| Crystal | Space group | Case | Functional | Ionization potential [eV] |
|---|---|---|---|---|
| YSc2In2N5 | I4/mmm | (110) surface, 4.6 Å film | PBEsol | 3.65 |
| Sn$_4$ZrS$_2$Se$_8$ | Cm | freestanding sheet, number of layers: 1 | HSE06+D3(BJ) | 6.46 |
| TlAgI$_2$ | I4/mcm | (100) face, 12.3 Å thick film | PBEsol | 5.84 |
| Y2ScIn3Se6 | C2/m | (010) surface, 18.0 Å film | HSE06 | 3.95 |
| CdSnCl6 | R-3 | (10-10) surface, 9.0 Å film | PBEsol | 7.43 |
| ScYCTe | P6$_3$mc | (11$\bar{2}$0) face, 7.3 Å thick film | GAM | 4.61 |
| Ga$_3$B$_2$NP$_4$ | R3m | (11$\bar{2}$0) face, 3.4 Å thick film | HSE06 | 6.19 |
| Bi$_2$CuY | P4/nmm | (100) face, 4.5 Å thick film | r²SCAN | 4.09 |